{"formula": "low-density amorphous InGaZnO4 (5.53 g/cm³)", "case": "O atom (bonded to 3 In and 1 Ga; to 2 In and 1 Ga without the defect; 2.46 Å from the defect) at an O vacancy (charge 0; the missing O was bonded to 1 In and 2 Ga; nearest metals Ga at 1.5 Å, In at 1.7 Å, Ga at 2.5 Å, Zn at 3.3 Å and In at 3.4 Å)", "xc": "r2SCAN meta-GGA", "remark": "not checked against measurements; a learned potential made the glass; with the core hole its sign may differ", "initial-state ΔBE(O 1s) vs. the O mean in the defect-free film [eV]": 0.38, "defect-induced initial-state shift in the O 1s binding energy of the same atom [eV]": 0.62}